Calculated properties

TASK predicts that ferrous pyrophosphate (Fe2P2O7) in P2_1/c has a magnetic moment per atom of 0.73 μB/atom.

PET-MAD-S 1.6 (machine-learned potential) gives BaCd2N4SrZn2 in Amm2 (remark: without LO-TO splitting) a maximum zone-center phonon frequency (no LO-TO splitting) of 706 cm^-1.

PBEsol gives a sheet of CuCl2 (-1.2% uniaxial strain in its plane, at right angles to a shortest lattice vector) an IP of 6.43 eV.

r²SCAN gives Ir3Si2 in P-3m1 (+2% biaxial strain in the (0001) plane) an out-of-plane strain ε⊥ for the (0001) orientation of -2.475 %.